- α-cristobalite SiO2(101) with 4.9 single silanols per nm², reaction O-AlEt2* + NH2 → O-AlEt(CH2CH2)* + NH3 (hydrogen abstraction by a radical; following O-H* + AlEt3 → O-AlEt2* + C2H6; the grafted Al is bonded to one O and one OH of the surface), 1.63 nm² cell: r²SCAN+rVV10 (remark: not checked against measurements; depends by tenths of an eV on whether the radical is hydrogen-bonded; depends on whether the radical takes a hydrogen bond) activation barrier (from the adsorbed state) 0.22 eV, transition-state energy (relative to the separated reactants) -0.37 eV, reverse barrier (from the adsorbed products) 0.94 eV, overall barrier (largest rise from any state to a later one, desorption included) 0.75 eV
- silicon (100)-(2×1) with a single fluorine on each dimer atom, etch step (*Si)SiF3 + HF(g) → *SiH + SiF4(g) (HF breaking the last Si-Si back bond; once the site has reacted with 2 F2; Ge in place of one of the site's Si neighbours), 1.18 nm² cell: ωB97M-V//r²SCAN+rVV10 (remark: r2SCAN+rVV10 missed its lab check on barriers) activation barrier (from the adsorbed state) 1.60 eV, transition-state energy (relative to the separated reactants) 1.27 eV, reverse barrier (from the adsorbed products) 2.99 eV, overall barrier (largest rise from any state to a later one, desorption included) 1.60 eV
- adsorbate-free Ge(001)-(2×1), reaction SiH4(g) → SiH3* + H* (dissociative adsorption) at neighbouring atoms of two dimers in one row (bare Ge and bare Ge), 2.56 nm² cell: rev-vdW-DF2//r²SCAN+rVV10 (remark: r2SCAN+rVV10 missed its lab check on barriers; a lower path may exist) activation barrier (from the adsorbed state) 0.62 eV, transition-state energy (relative to the separated reactants) 0.33 eV, reverse barrier 1.31 eV, overall barrier (largest rise from any state to a later one) 0.62 eV